Computed values

formula, symmetry, case, theory, remark, principal ¹¹⁵In hyperfine value (smallest in size) [MHz], principal ¹¹⁵In hyperfine value (middle in size) [MHz], principal ¹¹⁵In hyperfine value (largest in size) [MHz]
bixbyite In2O3, -, "germanium–fluorine defect pair (Ge_In–F_i), charge +1, spin 1/2, on the In site with 6 O at a mean 2.18 Å, about C1 symmetry, nucleus: In with 6 O at 2.10 to 2.37 Å, 2.37 Å from the atom with the most spin", HSE06 hybrid DFT, "a lower, rearranged state exists; the isotropic part lacks core polarization", -33.7, -33.8, -38.4
InGaZnO4, P2/m, "Zn on Ga's site next to interstitial H, Ga and Zn ordered in rows, charge +1, spin 1/2, about C1 symmetry, nucleus: In with 6 O at 2.15 to 2.24 Å, 4.66 Å from the atom with the most spin", HSE06 hybrid DFT, the isotropic part lacks core polarization, -22.8, -24.2, -24.3